Computed values

Na2InGaS4 (space group I-42m); TPSSh; volume: 25.2 Å3/atom
ZnIn2O2Se2 (space group C2); PBEsol; volume: 21.1 Å3/atom
BaNbP2O8 (space group C2/m), +1.5% uniaxial strain along [100]; r2SCAN+rVV10; volume: 14.4 Å3/atom
Nb7Pt (space group P4/mmm); r2SCAN; volume: 17.6 Å3/atom